{"compound": "V_Ge near the SiO2/Si0.5Ge0.5(001) interface with Si0.5Ge0.5 coherently strained to Si", "system": "4.9 Å into the Si0.5Ge0.5 from interface 1, at a site bonded to 2 Ge + 2 Si", "method": "r2SCAN", "remark": "one site in one model; the defect moves or rebonds away from this site; its rebonding leaves an atom further out short of a bond; not converged with the cell's size; the same calculation in HSE06 missed its lab check", "transition level above valence band of Si0.5Ge0.5 (-1/-2) [eV]": 0.07}